Calculated properties

Calculations on ScCoSn (space group Pnma) with r²SCAN yield a net magnetic moment μ of 0.00 μ_B/atom.
Calculations on La5Te5S2 (space group C2/m) with r²SCAN+rVV10 yield a net magnetic moment μ of 0.00 μ_B/atom.
With HSE06, we obtain for Ca2PF (space group Pmmn) a theoretical bandgap of 1.89 eV.
Calculations on the (110) surface of Fe2CoAl (space group F-43m) (slab: large) with r²SCAN yield a meta-GGA (r2SCAN) adsorption energy for *O of -1.266 eV.
With r²SCAN+rVV10, we obtain for the (023) surface of Y4PbS2 (space group Cmcm) an E_vac − EF of 3.21 eV.
With HSE06, we obtain for MgSi(BO3)2 (space group R-3) a theoretical direct gap Eg^dir of 8.05 eV.
With r²SCAN+U+rVV10, we obtain for Ti2VO5 (space group C2/c) a maximum local moment m_max of 2.00 μB, a saturation magnetization of 0.00 T and an energy change from FM to the most stable non-FM ordering of -4 meV per magnetic atom.
With r²SCAN+rVV10, we obtain for Ag2Al2SeS3 (space group C2) an atomic volume of 21.7 Å3/atom.
Calculations on Hg8Cd15PtSe16S8 (space group P1) with r²SCAN+rVV10 yield a D_calc of 6.38 g/cm³, an E_hull (compound itself excluded from the hull) of 76 meV atom⁻¹, an atomisation energy per atom of 2.58 eV atom⁻¹ and an electronic DOS g(EF) of 0.00 per eV per atom.
Calculations on the (100) surface of Co21Ga2B6 (space group Fm-3m) with r²SCAN yield a surface energy γ of 2.38 J/m^2.
Calculations on In12RuV3O28 (space group Imm2) with r²SCAN yield a theoretical bandgap of 1.21 eV.
With r²SCAN, we obtain for GdTl3 (space group Pm-3m) a shear modulus of elasticity of 20 GPa and a Young modulus of 54 GPa.
Calculations on the (100) surface of defect chalcopyrite ZnGa2S4 (space group I-4) with r²SCAN+rVV10 yield a surface energy γ of 0.77 J/m^2.
With RPBE, we obtain for Hf3CN2 (space group Immm) a ΔE_CO* (RPBE) of -0.544 eV.
With r²SCANh, we obtain for Al2Te4O11 (space group P21/c) an atomic volume of 14.2 Å3/atom.
With r²SCAN+rVV10, we obtain for the (40-1) surface of RbAu2Sb2 (space group C2/m) a surface energy γ of 0.43 J/m^2.
Calculations on La27WPt17 (space group P1) with r²SCAN yield a D_calc of 9.57 g/cm³, an E_hull (compound itself excluded from the hull) of 60 meV atom⁻¹, an atomisation energy per atom of 5.63 eV atom⁻¹ and an electronic DOS g(EF) of 0.92 per eV per atom.
With r²SCAN, we obtain for Ca2HgN (space group P63/mmc) a formation enthalpy of -0.80 eV atom⁻¹.
With r²SCAN, we obtain for the (011) surface of Fe2CuGe2 (space group Pmma) an E_vac − EF of 4.80 eV.
With r²SCAN, we obtain for Ag2BeSiSe4 (space group I-4) an electronic dielectric permittivity εel (r2SCAN meta-GGA) of 6.87.
Calculations on the (015) surface of BiCuTe2 (space group Pnma) with r²SCAN+rVV10 yield a surface energy γ of 0.39 J/m^2.
With r²SCAN, we obtain for the (2-1-13) surface of Mn3CoSi4 (space group R3) a surface energy γ of 1.94 J/m^2.
Calculations on V2SiO4 (space group Pnma) with HSE06 yield a theoretical bandgap of 3.00 eV.
With HSEsol, we obtain for LiBa15Sn8Te24 (space group P1) a theoretical bandgap of 0.52 eV.